Calculated properties

| Compound | Space group | Case | Functional | Remark | Formation energy [eV] |
|---|---|---|---|---|---|
| YSc2In2N5 | No. 160 | Y_In⁰ (site 1 of 2), pure-element reservoirs, 30-atom supercell | PBE | - | -3.87 |
| GeSi2N4 | No. 6 | Vac_N⁰ (site 5 of 8), pure-element reservoirs, 28-atom supercell | SevenNet-0 (machine-learned potential) | - | 4.14 |
| LuCu4Al8 | No. 71 | Al_Cu⁰, pure-element reservoirs, 26-atom supercell | r2SCAN | doubtful: it includes the strain energy of another functional's geometry | 1.27 |
| TiO2 | No. 227 | Vac_Ti⁰, in the oxygen-rich limit, using a cell of 24 atoms | PBE | - | 8.02 |
| SnSi2 | No. 8 | Vac_Si⁰ (next to 1 Si and 3 Sn), in the tin-rich limit, using a cell of 30 atoms | PBE | - | 2.01 |
| ordered Zr0.5Ti0.5N | No. 166 | O_i⁰, pure-element reservoirs, 32-atom supercell | LDA | - | 0.44 |
| YTiGe | No. 129 | Vac_Y⁰, pure-element reservoirs, 24-atom supercell | optB88-vdW | doubtful: it includes the strain energy of another functional's geometry | 3.32 |
| rock-salt MgS | Fm-3m | neutral Li interstitial, 32-atom cell, S-rich | PBE | doubtful | 1.84 |